A15 AuTa3, Hf substitutional on Au, on 1 of 8 sublattice sites by r²SCAN → a-axis length 5.225 Å, average distance from the dopant site to its 12 nearest neighbors 2.918 Å, volume change per atom 0.832 %
tetragonal CoGa4Rh3 in P4/mmm by PBEsol → a-axis length 2.970 Å, unit-cell edge length c 11.75 Å